Computed values

At the PBE+D2 level, S2 Ti1 [P-3m1] (remark: without LO-TO splitting) shows a highest zone-center phonon of 364 cm-1.